Calculated properties

BaRh<sub>2</sub>Cu (space group R-3m, rhombohedral) by r2SCAN+D3(BJ) => DOS within ~0.2 eV of E<sub>F</sub> 0.904 states/eV per atom, avg. Fermi velocity v<sub>F</sub> 2.059 10⁵ m/s
Cs3AuI2 (space group I4/mmm) by r2SCAN-L => m<sub>e</sub>* 0.60 m0